Calculations on a neutral yttrium-on-gallium antisite defect in trigonal Ga3NiSn2Y3 (P31m, trigonal) (27-atom cell) with optPBE-vdW yield a density of states within about 0.4 eV of the Fermi energy of 0.511 states/eV per atom.
With DFT-HSE06, we obtain for monoclinic CrMo8W2 (001) (C2/m, monoclinic) (13.4 Å film) a calculated VBM–CBM gap of 0.00 eV.
Calculations on a neutral Tl vacancy (site 2 of 2) in NaTl3Br4 (Cmmm) (32-atom cell, from the pure elements) with DFT-r2SCAN yield an E_form of 2.04 eV.
With DFT-HSE06, we obtain for tetragonal TiV3 (100) (P4/nmm, tetragonal) (8.9 Å film) a work function φ of 3.50 eV.
With WC, we obtain for orthorhombic ordered Ga0.4Al0.6N (Imm2, orthorhombic) a me* of 0.26 mₑ.
Calculations on a neutral indium monovacancy (site 4 of 6) in monoclinic AlGaIn6N8 (Cm, monoclinic) (32-atom cell) with DFT-PBEsol yield a total spin magnetic moment of the cell of 3 Bohr magnetons and a largest on-site spin moment of 0.566 Bohr magnetons.
Calculations on a neutral arsenic-on-gallium antisite defect (site 3 of 4) in trigonal As5Ga4In2P (P3m1, trigonal) (36-atom cell, from the pure elements) with DFT-r2SCAN yield an E_form of 2.18 eV.
With DFT (LDA), we obtain for Sc2Rh4ZnAgB (I4mm) an E_f of -0.68 eV per atom.